Calculated properties

crystal; space group; theory; theoretical density [g/cm^3]; average nearest-neighbor distance [Å]; lattice parameter a [Å]; mean Sn-site bond distance (CN = 6) [Å]
Ba2SnRuO6; Fm-3m; DFT (PBEsol); 7.341; 2.179; 8.114; 2.057